Computed values

At the r2SCAN level, the Ca1 Co2 Zn2(101) surface (I4/mmm, No. 139) shows a surface energy of 1.01 J/m².

At the r2SCAN level, the As1 Ge1 Hf1(001) surface (P4/nmm, No. 129) shows a surface energy of 0.85 J/m².

According to r2SCAN, the Au1 B3 Hf1 Mg1(0001) surface (P3̄m1, No. 164) has a surface energy of 0.78 J/m².

At the r²SCAN+U level, the (01-12) surface of Cu2Ta4O11 (R-3c) (remark: perhaps lowered by a distortion) shows a surface energy of 0.88 J/m².

At the r2SCAN level, the Ca1 Hf1 Sb1(001) surface (P4/nmm, No. 129) shows a surface energy of 0.45 J/m².

According to r2SCAN, the Ag1 Al1 Cu2 Ge1 S5(130) surface (Cc, No. 9) has a surface energy of 0.49 J/m².

According to r2SCAN, the F3 Hg1 O7 Ta3(031) surface (Amm2, No. 38) (remark: perhaps lowered by a distortion) has a surface energy of 0.79 J/m².

According to r2SCAN, the Ru4 Si3 Ti1(103) surface (I4₁/amd, No. 141) has a surface energy of 2.24 J/m².

According to r2SCAN, the (10-14) surface of ZnSc8Hf3Zr4N16 (R-3m) has a surface energy of 1.49 J/m².

According to PBEsol, the (01-13) surface of Sn3AsTe2 (P-3m1) has a surface energy of 0.34 J/m².

At the r²SCAN+rVV10 level, the (130) surface of RbCeCuSe3 (Cmcm) shows a surface energy of 0.50 J/m².

According to r2SCAN, the Bi1 O2 Tm2(001) surface (I4/mmm, No. 139) has a surface energy of 1.02 J/m².

According to r2SCAN, the Bi12 Ge1 O20(301) surface (I23, No. 197) has a surface energy of 0.59 J/m².

According to r2SCAN, the (0001) surface of Na3BaCa3 (P-6m2) has a surface energy of 0.33 J/m².

At the r2SCAN level, the B5 Nb1 Sc2(101) surface (Cmcm, No. 63) shows a surface energy of 2.81 J/m².

At the r²SCAN+rVV10 level, the In1 La1 Sb2(001) surface (P2₁/m, No. 11) shows a surface energy of 0.79 J/m².

According to r²SCAN+rVV10, the (001) surface of RbKPt (Pnma) has a surface energy of 0.38 J/m².

At the r²SCAN+rVV10 level, the Cu3 K2 Se3(001) surface (P4/nmm, No. 129) shows a surface energy of 0.19 J/m².

At the r²SCAN+rVV10 level, the (10-11) surface of La2RuOs3 (R-3m) shows a surface energy of 1.76 J/m².

At the r2SCAN level, the Ba1 Ga4 Nb4 O24 Sr7(120) surface (P4̄, No. 81) shows a surface energy of 1.24 J/m².

At the r2SCAN level, the Bi1 Rb1 Sb1(401̄) surface (C2/m, No. 12) shows a surface energy of 0.23 J/m².

According to r2SCAN, the B1 Be1 Ga1 O4(011) surface (I2₁2₁2₁, No. 24) has a surface energy of 0.67 J/m².

At the r²SCAN+rVV10 level, the Ga6 Li1 Si1(021) surface (Cmc2₁, No. 36) (remark: may be polar) shows a surface energy of 1.01 J/m².

According to r2SCAN, the (10-11) surface of Ti2SiC (P63/mmc) has a surface energy of 2.28 J/m².

According to r2SCAN, the (001) surface of Li2Ti3Pd2AuIn3 (I4mm) has a surface energy of 0.63 J/m².

At the r2SCAN level, the Ag2 Sn2 Sr1(104) surface (I4/mmm, No. 139) shows a surface energy of 0.70 J/m².

At the r²SCAN+rVV10 level, the (10-10) surface of TlMo3Te3 (P63/m) shows a surface energy of 0.28 J/m².

At the r²SCAN+rVV10 level, the (0001) surface of TlTmTe2 (R-3m) (another cut) (remark: may be polar) shows a surface energy of 0.72 J/m².

According to r²SCAN+rVV10, the Cd2 Cl1 P1(101) surface (I4̄2d, No. 122) has a surface energy of 0.43 J/m².

At the r2SCAN level, the Ga1 Ni2 O4(010) surface (Pmma, No. 51) shows a surface energy of 1.54 J/m².

According to r2SCAN, the Ba1 Ga3 La1 O7(111) surface (Cmm2, No. 35) has a surface energy of 1.10 J/m².

According to r2SCAN, the B4 Ti1 V2(101) surface (Immm, No. 71) has a surface energy of 3.43 J/m².